Calculated properties

one nitrogen atom introduced into the amorphous Ru80P20 structure, in one cell, at the highest saddle of the easiest endless path, with nearby atoms Ru 1.92, Ru 1.92, Ru 1.99, Ru 2.31, Ru 2.45 Å away, without zero-point energy by DFT-r2SCAN (remark: not checked against measurements; for H in metallic glasses such barriers are mostly above the measured ones; a learned potential made the glass) -> energy barrier to permeation per permeating atom measured from gas-phase N2 1.72 eV, activation energy for diffusion Qd 1.10 eV